{"formula": "Mg4AgZn (310)", "sg": "I422", "xc": "DFT (r2SCAN)", "γ_surf [J/m²]": 0.91}